Simulation summary

compound, space group, case, functional, remark, migration barrier for diffusion along [010] (without zero-point energy) [eV], migration barrier for diffusion along [010] (with zero-point energy from r2SCAN) [eV]
TiSi, Pnma, B migration by the interstitial mechanism, PBEsol on rescaled r²SCAN geometries, not checked against measurements, 1.83, 1.81